gaseous SeHF, name: fluorohydridoselenium; G0W0@ωB97X-D3(BJ)//ωB97X-D3(BJ) (remark: not checked against measurements); vertical ionization energy from occupied level 6 (counted from the HOMO, degenerate levels as one): 23.3 eV; vertical ionization energy from occupied level 7 (counted from the HOMO, degenerate levels as one): 36.8 eV